Calculations on a Be<sub>i</sub> center in YHf<sub>3</sub>N<sub>4</sub> (P6<sub>3</sub>/mmc) with r2SCAN (remark: with one N atom pushed out of its site) yield a V(host + one Be atom) − V(host) of 17.4 Å3.

With r2SCAN, we obtain for Cr<sub>3</sub>GeC (Cmcm) a computed electronic band gap of 0.00 eV.